Formula & Space group & System & Method & Remark & Total magnetic moment per atom [μ_B/atom] \\
\hline
BaCoTe2O8 & C2/m & (1 0 0) face, 8.4 Å thin film & r2SCAN+rVV10 & - & 0.2 \\
CrIr$_2$Rh & I4/mmm & (100)-oriented surface, d$_{slab}$ = 7.5 Å & LDA & - & 0.3 \\
MnCo2Al & Fm-3m & (110) surface, 9.9 Å film & HSE06 & - & 1.5 \\
YMn2PN & Cmcm & (1 0 0) face, 7.1 Å thin film & r2SCAN+rVV10 & - & 1.3 \\
V2FePt3 & Cmmm & (010) surface, 11.3 Å film & r2SCAN & not the ground state; doubtful: the run may have ended in a false, metastable or unconverged electronic or spin state & 0.8 \\
MnRu$_3$In$_4$Sn$_4$ & P4 & - & r2SCAN & - & 0.2 \\
NdOI & P4/nmm & - & mBEEF & - & 1.0 \\
RbNiBr3 & P63/mmc & (11-20) surface, 10.9 Å film & PBEsol & not the ground state & 0.4 \\
SmZn2Al2 & I4/mmm & (100) surface, 8.3 Å film & PBEsol & not the ground state & 1.2 \\
MoCrMnAl & F-43m & - & mBEEF & doubtful & 0.5 \\
ferropseudobrookite (FeTi$_2$O$_5$) & - & (001)-oriented surface, d$_{slab}$ = 20.0 Å & HISS & - & 0.5 \\
Mg2TiAu3 & P4/mmm & (110) surface, 8.9 Å film & MS-PBEl & - & 0.2 \\
LiCrGe$_2$O$_6$ & C2/c & (001)-oriented surface, d$_{slab}$ = 10.2 Å & BEEF-vdW & - & 0.3 \\
TiCrMnAl & F-43m & (110) surface, 6.3 Å film & r2SCAN & doubtful & 1.4 \\
B2 GdAl & Pm-3m & (110)-oriented surface, d$_{slab}$ = 7.6 Å & PBEsol & - & 3.7 \\
Ti$_4$Fe$_3$Ir & P4/mmm & - & r2SCAN & doubtful & 0.1 \\